Simulation summary

With r2SCAN+rVV10, we obtain for the etch step (*N)SiF3 + H2O(g) → *NH + SiF3(OH)(g) (H2O breaking the last Si-N back bond; once the site has reacted with 2 HF) on (0001) face of beta-Si₃N₄ carrying 6.0 OH and 6.0 NH groups per square nanometer (1.50 nm² cell) (remark: the surface is metastable, as it has a lower form) a d(N–H) of the new bond in the product of 1.01 Å.